Calculated properties

When As on Ga's site with added H near the interface of Al2O3 on As-terminated In0.5Ga0.5As(001) (2.3 Å into the In0.5Ga0.5As from interface 1, the upper As-terminated (001) face of In0.5Ga0.5As against Al2O3) is calculated with HSE06 (remark: one site in one model; one charge is only metastable; this method missed its lab check), the Fermi level position above the In0.5Ga0.5As VBM where the stable charge state changes between +1 and 0 is 0.94 eV and the Fermi level position above the In0.5Ga0.5As VBM where the stable charge state changes between +1 and -1 is 0.72 eV.